Crystal; Symmetry; Case; Functional; Remark; Result
RuPrBa2O6; P4/mmm, #123; uniaxial strain ε = +3% along [100]; MACE-MPA-0 (machine-learned potential); -; "energy relative to the unstrained cell 6.497 meV/atom; uniaxial stress, positive in tension 4.295 GPa"
HfCu2P2; P-3m1, #164; -1.5% isotropic strain within the (0001) plane; PET-OMAD-S (machine-learned potential); -; "energy relative to the unstrained cell 5.283 meV/atom; mean in-plane stress, positive in tension -3.949 GPa"
AlNi12P3; P4/mmm, #123; -1.6% isotropic strain within the (100) plane; PET-MAD-S 1.6 (machine-learned potential); -; "energy relative to the unstrained cell 5.287 meV/atom; mean in-plane stress, positive in tension -5.332 GPa"
CrZr4N5; R-3m, #166; uniaxial strain ε = +1.2% along [0001]; PET-OMat-S (machine-learned potential); -; "energy relative to the unstrained cell 1.277 meV/atom; uniaxial stress, positive in tension 3.104 GPa"
MnPdN2; I-42d; -3.6% uniaxial strain along [100]; PET-MAD-S 1.6 (machine-learned potential); -; "energy relative to the unstrained cell -0.717 meV/atom; uniaxial stress, positive in tension -1.521 GPa"
Sn4Se3SC4N4F4; Pm; -0.75% biaxial strain in the (001) plane; r2SCAN+rVV10; -; "energy relative to the unstrained cell 0.291 meV/atom; mean in-plane stress, positive in tension -0.244 GPa"
L12 Rh3Ti; -; shear strain of +5.4% between the [110] and [001] directions; PET-MAD-S 1.6 (machine-learned potential); -; "energy relative to the unstrained cell 20.88 meV/atom; shear stress 8.742 GPa"
zinc telluride (ZnTe); P6422, #181; -3.6% isotropic strain within the (11-20) plane; Stillinger-Weber (force field); doubtful: it relaxed to a cell whose proportions differ from the given one's by over 8%; "energy relative to the unstrained cell 21.00 meV/atom; mean in-plane stress, positive in tension -3.837 GPa"
ZnCa; Cmcm, #63; shear strain of +3.6% between the [100] and [010] directions; PET-OMat-S (machine-learned potential); -; "energy relative to the unstrained cell 1.901 meV/atom; shear stress 0.634 GPa"
Ba3SSe2; P-3m1, #164; under biaxial strain of +2% in the (11-20) plane, other dimensions fixed; PBEsol; -; "energy relative to the unstrained cell 7.543 meV/atom; mean in-plane stress, positive in tension 1.798 GPa"
K4Cd4As2BiSb; I4mm, #107; -2.4% isotropic strain within the (110) plane; AM05; -; "energy relative to the unstrained cell 6.445 meV/atom; mean in-plane stress, positive in tension -1.521 GPa"
Ba2SeH2; I4/mmm; +1.6% uniaxial strain along [100], other dimensions held; r²SCAN; -; "energy relative to the unstrained cell 1.318 meV/atom; uniaxial stress, positive in tension 1.255 GPa"
C5FeO5; C2/c, #15; +2.4% isotropic strain within the (100) plane; rVV10; -; "energy relative to the unstrained cell 0.995 meV/atom; mean in-plane stress, positive in tension 0.408 GPa"
Zn4Au5Hf; P4/mmm, #123; -2% isotropic strain within the (001) plane; r²SCAN; doubtful; energy relative to the unstrained cell 4.208 meV/atom
chromium diantimonide (CrSb2); Pnn2, #34; +2% [100] uniaxial strain, lateral dimensions fixed; PET-OMat-S (machine-learned potential); -; "energy relative to the unstrained cell 2.784 meV/atom; uniaxial stress, positive in tension 1.864 GPa"
rhombohedral perovskite lanthanum aluminum oxide; -; under biaxial strain of +2% in the (10-10) plane, other dimensions fixed; PET-OMat-S (machine-learned potential); -; "energy relative to the unstrained cell 10.33 meV/atom; mean in-plane stress, positive in tension 7.611 GPa"
Zn2MgBa; R3m, #160; uniaxial strain ε = -2% along [0001]; HSE06; doubtful; energy relative to the unstrained cell 1.402 meV/atom
WMo3S4Te4; P-6m2; +1.5% shear strain between [11-20] and [1-100]; SevenNet-0+D3(BJ) (machine-learned potential); -; "energy relative to the unstrained cell 0.415 meV/atom; shear stress 0.435 GPa"
In5Cu2Ag; Cm, #8; -1.6% isotropic strain within the (001) plane; PBEsol; -; "energy relative to the unstrained cell 2.794 meV/atom; mean in-plane stress, positive in tension -1.369 GPa"
Ba2SrIn2As4; C2/m; +1.6% biaxial strain in the (001) plane; PBEsol; -; "energy relative to the unstrained cell 3.283 meV/atom; mean in-plane stress, positive in tension 1.134 GPa"
TiCoPtAl; F-43m; -2.4% uniaxial strain along [001]; PET-OMat-S (machine-learned potential); -; "energy relative to the unstrained cell 3.342 meV/atom; uniaxial stress, positive in tension -3.163 GPa"
Sn2Ge2SeTe3; Cm, #8; shear strain of +4.5% between the [010] and [001] directions; PET-OMAD-S (machine-learned potential); -; "energy relative to the unstrained cell 4.365 meV/atom; shear stress 1.050 GPa"
Zr2HfCo6Si6; C2/m, #12; shear strain of +5.4% between the [010] and [001] directions; CHGNet 0.3.0 (machine-learned potential); -; "energy relative to the unstrained cell 8.032 meV/atom; shear stress 3.701 GPa"
InAlFe3Si3; P-1, #2; -1% isotropic strain within the (001) plane; PBEsol; -; "energy relative to the unstrained cell 2.889 meV/atom; mean in-plane stress, positive in tension -3.595 GPa"